Computed values

potassium fluoride (110) (Pm-3m), 6.7 Å film by HLE17 -> valence band maximum below the vacuum level 7.07 eV [measured: KF (Fm-3m): ionisation energy = 10.44 eV (photoelectric threshold)]
Pt2B (Pnnm), (010) surface, 11.2 Å film by r2SCAN meta-GGA -> surface energy σ 2.10 J/m2
Sc2SbTe (R-3m), Vac(Sc)⁰ defect, 28-atom cell by OFR2 -> D(E) averaged from about 0.4 eV below to about 0.4 eV above E_F 0.430 states/eV per atom
HfTeH2 (R3m), I(Te) defect, 1 in 16 by rMS-RPBEl -> calculated largest E_g near the Fermi energy 0.462 eV, calculated energy of the lowest unoccupied state relative to the highest occupied state 0.000 eV
V6W5Mo (001) (Immm), 6.4 Å film by PET-MAD-S 1.6 (machine-learned potential) -> surface energy σ 3.35 J/m2
SnGe2Si9 (R3), N(Ge) defect (site 2 of 2), 1 in 8 by MS1 -> total spin moment m_s of the cell 1 μ_B, largest local magnetic moment (spin contribution) 0.292 μ_B
Y5Bi4S (I4/m) by DFT (PBEsol) -> V/N 28.4 Å^3/atom
Ga8As5SeSb2 (C2), far pair by HSE06 hybrid DFT -> calculated largest E_g near the Fermi energy 0.575 eV, calculated energy of the lowest unoccupied state relative to the highest occupied state 0.000 eV
Sc2Pd2Pb (P4/mbm), N(i)⁰ defect, 30-atom cell, from the pure elements by MS-PBEl (remark: doubtful: it includes the strain energy of another functional's geometry) -> formation energy -0.05 eV
ordered Sr0.5Ca0.5AgAs (11-20) (P-3m1), 6.7 Å film by PET-OMAD-S (machine-learned potential) -> surface energy σ 0.89 J/m2
Co2Pd2Ni5 (C2/m) by r2SCAN meta-GGA -> density ρ 9.864 g/cm³, nearest-neighbor distance averaged over all atoms 2.464 Å, lattice parameter a 10.75 Å, b lattice parameter 3.622 Å, unit-cell edge length c 5.688 Å, β (conventional cell) 108.4 °
K2H2AlOF5 (Cmcm), Ge substituting for Al, 1 in 4 by r2SCAN+rVV10 (remark: doubtful: it relaxed to a cell whose proportions differ from the given one's by over 8%) -> total spin moment m_s of the cell 1 μ_B, largest local magnetic moment (spin contribution) 0.291 μ_B
ScAuIn (11-20) (P-6m2), 9.3 Å film by r2SCAN meta-GGA -> work function 4.42 eV
Sr2Fe3O3Se2 (Pbam), Sb substituting for Se, 1 in 8 by r2SCAN meta-GGA -> substitution energy E_sub 2.17 eV
YScCu (P31m), Vac(Sc)⁰ defect, 27-atom cell by HISS -> D(E) averaged from about 0.4 eV below to about 0.4 eV above E_F 0.580 states/eV per atom
YMnFeGe2, (100)-oriented slab, about 8 Å thick by DFT (PBEsol) -> work function 4.17 eV